{"formula": "Nb3VCo2Si4", "sg": "C2", "xc": "PBEsol", "remark": "without LO-TO splitting", "highest-frequency Γ mode without LO–TO splitting [cm-1]": 506}
{"formula": "VGa2O4", "sg": "Imma", "xc": "PBEsol+DMFT", "calculated VBM–CBM gap [eV]": 0.28}
{"formula": "Nb4Cu", "sg": "Fmmm", "xc": "MACE-MPA-0 (machine-learned potential)", "enthalpy of formation [eV per atom]": 0.02}
{"formula": "LuNbSe4", "sg": "C2/c", "case": "(001) in-plane biaxial strain of +1%", "xc": "PBEsol", "calculated VBM–CBM gap [eV]": 0.00}